Calculated properties

Q: What does rev-vdW-DF2 give for an ordered monolayer of the alcohol C18H38O (R-OH → RO* + H*, R = octadecyl, H* on a surface anion) on clean rutile GeO2(110) (3.74 × 10¹⁴ molecules/cm², 2 per cell) (remark: this kind of calculation missed its lab check; sensitive to the slab's thickness; such changes were mostly too negative; protons moved, so the layer isn't quite the equation's product)?
A: The change in work function on coating (the step in the vacuum level, with no band bending) is -2.28 eV.

Task: estimate the r2SCAN+rVV10 on rev-vdW-DF2 geometries result for an ordered monolayer of the thiol C11H25NS (R-SH → RS* + ½ H2, R = 11-aminoundecyl) on unmodified tungsten (110) (4.72 × 10¹⁴ molecules/cm², 1 per cell) (remark: this kind of calculation missed its lab check; such changes were mostly too negative).
Answer: change in work function on coating -3.18 eV

Task: estimate the optB88-vdW on rev-vdW-DF2 geometries result for an ordered monolayer of the phosphonic acid C2H7O3P (R-PO(OH)2 → RPO3H* + ½ H2, R = ethyl) on unmodified nickel (111) (3.21 × 10¹⁴ molecules/cm², 1 per cell) (remark: this kind of calculation missed its lab check; such changes were mostly too negative; noisy by about 0.05 eV).
Answer: change in work function on coating -1.33 eV

Q: What does BEEF-vdW on rev-vdW-DF2 geometries give for an ordered monolayer of the sulfonic acid C10H5F17O3S (R-SO3H → RSO3* + ½ H2, R = 1H,1H,2H,2H-perfluorodecyl) on unmodified molybdenum (110) (3.58 × 10¹⁴ molecules/cm², 1 per cell) (remark: this kind of calculation missed its lab check; such changes were mostly too negative)?
A: The change in work function on coating is 0.09 eV.